Computed values

an extra Bi atom in amorphous Si3N4, charge +3, Fermi level at mid-gap, mean over cells' lowest sites
functional: r2SCAN+rVV10 on r2SCAN geometries
remark: not checked against measurements; a learned potential made the glass; the guest binds to a flaw of the glass in some cells
insertion energy relative to bulk Bi: 4.73 eV
incorporation energy relative to an isolated Bi atom: 2.19 eV

gaseous Ta(SiH3)Cl4, name: tetrachloro(silyl)tantalum
functional: B2GP-PLYP-D3(BJ)//ωB97X-D3(BJ)
remark: not checked against measurements
vertical ionization potential: 9.48 eV
adiabatic ionisation potential (AIP) for forming the rearranged cation: 8.08 eV
EA (vertical): 1.82 eV
adiabatic electron affinity EA_ad: 2.27 eV
anion vertical electron detachment energy (VEDE): 2.68 eV

tetragonal (P42/nmc) phase of ZrO2 with cation-site La on 6.25% of cation sites and anion-site H on 3.12% of anion sites, fully relaxed, single Zr30La2O62H2 SQS
functional: HSE06 hybrid DFT
remark: the same calculation in r2SCAN+rVV10 missed its lab check
mean static dielectric constant at fixed strain: 58.0
lowest principal static dielectric constant at constant strain: 20.9
intermediate principal low-frequency dielectric constant at constant strain, ionic plus electronic: 67.8
largest principal static dielectric constant at fixed strain: 85.3

CoCp(CO)2 adsorbed on bare Ir(111), molecular adsorbate, areal density 0.98 nm⁻²
functional: r2SCAN+rVV10
remark: this method missed its lab check; partly dissociated, with a bond stretched by over 18%; at best metastable, as a reacted form is lower in r2SCAN+rVV10
adsorbate binding energy E_b (more negative = stronger binding): -2.91 eV

wurtzite aluminum nitride (P6_3mc), H–vacancy defect pair (H_i–V_Al), charge-state-specific ground-state geometry
functional: DD-r2SCAN
remark: the spin is unsure; not checked against measurements
P_min (q = 0), lowest principal value of the elastic dipole tensor P_ij (P > 0 for expansion): 4.8 eV
second-largest principal component of the elastic dipole tensor for charge state 0 (positive if the defect expands the lattice): 5.2 eV
P_1 in the 0 charge state (elastic dipole principal values ordered P_1 ≥ P_2 ≥ P_3, positive for dilatation of the crystal): 6.2 eV

NbN (P-6m2), Cu on N's site
functional: r2SCAN meta-GGA
remark: not checked against measurements
defect formation energy of dissolved Cu, chemical potentials set by bulk Cu and N2: 8.42 eV

clean Ge(001)-2×1, reaction GeH4(g) → GeH3* + H* (dissociative adsorption) at the two atoms of one dimer (bare Ge and bare Ge), 2.56 nm² cell
functional: r2SCAN+rVV10
remark: not checked against measurements
E_ads before reaction (negative = bound): -0.40 eV
reaction energy from separated reactants to product: -1.64 eV

polar orthorhombic (Pca21) Hf0.5Zr0.5O2 with V on 6.25% of the cation sites and N on 3.12% of the anion sites, stress-free, one quasi-random Hf15Zr15V2O62N2 cell, single domain, axis 1 the long one and 3 along the polarization as counted from fluorite
functional: HSE06 hybrid DFT
remark: not checked against measurements
d31: -8.8 pm/V
d32: -1.5 pm/V
d15: -8.4 pm/V
d24: 6.3 pm/V

(Ga, V) co-doped rutile TiO2 with 1 Ga and 1 V on Ti sites in 8 formula units, stress-free P1 phase, most stable arrangement tested, ideal rutile frame with a ≤ b, single-domain state at fixed strain and 0 K
functional: DFT (PBEsol)
remark: the same calculation in r2SCAN+rVV10 missed its lab check; the cell is polar, so this may be a frozen ferroelectric's response; undoped rutile TiO2 comes out much too soft
smallest eigenvalue of the static dielectric tensor: 52.1
middle eigenvalue of the static dielectric tensor: 62.3
largest principal static dielectric constant: 81.8

non-crystalline In–Ga–Zn oxide with [In]:[Ga]:[Zn] = 4:2:3, Ga atom (bonded to 4 O; 3.96 Å from the defect) at interstitial H (charge +1; as a hydroxyl; nearest metals Zn at 2.5 Å, Zn at 2.7 Å, Zn at 2.8 Å, In at 2.9 Å and Ga at 3.6 Å)
functional: r2SCAN meta-GGA
remark: such values missed their lab check; a learned potential made the glass
⁷¹Ga quadrupole coupling constant (C_Q): -19.6 MHz
quadrupole asymmetry parameter η: 0.17

hydroxylated m-ZrO2(-111) with 4.5 bridging OH/nm², reaction C5H7O2* + H* → Hacac at a full inhibitor layer of acetylacetone (enol) (bound by Hacac + OH* → C5H7O2* + H2O; 3.0 per nm²), simulation cell cross-section 1.33 nm²
functional: HSE06-D3(BJ)//r2SCAN+rVV10
remark: r2SCAN+rVV10 missed its lab check on layers' densities and losses; a higher saddle may lie on the way; from a constrained structure, not a true saddle
activation barrier: 2.74 eV

Si3Ge (P-4m2) doped with antimony to 7.5×10²⁰ cm⁻³ (2.08% of the silicon sites), ordered alloy, periodic array of neutral dopants, site beside 2 Si and 2 Ge, at the undoped r2SCAN lattice, site symmetry mm2, no spin-orbit coupling
functional: TASK on r2SCAN geometries
remark: not checked against measurements; another form is close in energy, and other methods may prefer it
valence-band shift ΔE_v relative to the undoped crystal, aligned at the host cores: -0.046 eV
unfolded weight at the valence band edge E_v: 99 %
Sb character of the VBM: 2.7 %
dopant-induced CB edge shift (host-core reference): -0.076 eV
fraction of spectral weight preserved at the conduction band edge: 99 %
Sb character of the CBM: 3.3 %